Calculated properties

L12 Fe3Ge(1 1 1), 4.1 Å film
functional: LDA
remark: doubtful: it includes the strain energy of another functional's geometry
surface energy: 2.08 J/m2

ordered Mg0.5Cd0.5Te(11-20) [P3m1], 4.6 Å film
functional: PBEsol
surface energy: 0.27 J/m2